When Cr3Si-type V₃Ge ([110]–[001] shear strain: +5.4%) is calculated with r2SCAN+D3(BJ)-ATM, the N(E) within ~0.2 eV of E_F is 1.283 states/eV per atom, the E_strain is 5.990 meV/atom and the shear stress σ_s is 3.224 GPa.

When γ-FeSi₂ is calculated with MS-B86bl, the N(E) within ~0.2 eV of E_F is 0.875 states/eV per atom and the average electron speed at the Fermi level is 4.134 10⁵ m/s.

We ran DFT-LDA on TaW5 (C2/m) and found that its N(E) within ~0.2 eV of E_F is 0.384 states/eV per atom.

We ran DFT (r2SCAN) on cubic TaRuCu₄ (No. 216) and found that its N(E) within ~0.2 eV of E_F is 0.596 states/eV per atom, its G_VRH is 81.86 GPa, its Young's modulus E in the Hill approximation is 218.7 GPa, its second-order elastic constant C11 is 363.8 GPa, its second-order elastic constant C12 is 151.2 GPa and its second-order elastic constant C44 is 68.67 GPa.

We ran DFT (PBEsol) on orthorhombic Ta₃Mo₅ (No. 44) and found that its N(E) within ~0.2 eV of E_F is 0.488 states/eV per atom.

We ran DFT-LDA on trigonal MgLaNi₂Ga₂ (No. 164) (under biaxial strain of +2.4% in the (0001) plane, other dimensions fixed) and found that its N(E) within ~0.2 eV of E_F is 0.633 states/eV per atom, its E_strain is 14.58 meV/atom and its average in-plane stress (σ_xx + σ_yy)/2 (tensile > 0) is 5.577 GPa.

We ran DFT (PBEsol) on monoclinic RhZn₂Ga (No. 11) (ε_biax = -0.5% in the (001) plane) and found that its N(E) within ~0.2 eV of E_F is 0.385 states/eV per atom, its E_strain is 0.680 meV/atom and its average in-plane stress (σ_xx + σ_yy)/2 (tensile > 0) is -1.269 GPa.

When L12 TiAl₃ (ε_biax = +1.5% in the (001) plane) is calculated with WC, the N(E) within ~0.2 eV of E_F is 0.602 states/eV per atom, the average electron speed at the Fermi level is 5.133 10⁵ m/s, the E_strain is 4.709 meV/atom and the average in-plane stress (σ_xx + σ_yy)/2 (tensile > 0) is 3.121 GPa.

When LiMoPO (Pmma) is calculated with revTPSS, the N(E) within ~0.2 eV of E_F is 0.618 states/eV per atom.

We ran LAK on tetragonal PbSiP₂ (No. 122) (with the lattice vectors of CdSiP₂) and found that its N(E) within ~0.2 eV of E_F is 0.151 states/eV per atom.

We ran OFR2 on B20 NiSi (No. 198) ([001]–[110] shear strain: +1.5%) and found that its N(E) within ~0.2 eV of E_F is 0.329 states/eV per atom.

We ran DFT (PBEsol) on trigonal SiC (No. 156) and found that its N(E) within ~0.2 eV of E_F is 0.201 states/eV per atom.